First-principles data

orthorhombic LiEr₃Hg₂ (space group Cmmm, no. 65), Hg–Li antisite pair, charge: 0; DFT-r2SCAN; energy to exchange two nearby atoms -0.05 eV
monoclinic BaP₃ (space group C2/m, no. 12), phosphorus-site silicon (Si_{P}), 4i site at (0.41, 0, 0.02), under the growth conditions most favorable for the defect; r2SCAN+rVV10 with HSE06 band edges; formation energy with Fermi level at valence band top (charge +1) 0.71 eV; formation energy with Fermi level at valence band top (charge 0) 1.22 eV; formation energy with Fermi level at valence band top (charge -1) 1.83 eV